Simulation summary

Within r2SCAN+rVV10, wurtzite GaN doped with 16.7% La on the cation sites ((0001) film at -3% biaxial strain, one quasi-random Ga40La8N48 cell, single domain) (remark: this method missed its lab check) is found to have an effective thin-film piezoelectric coefficient d33,f (substrate-clamped, along the surface normal) of 1.51 pm/V.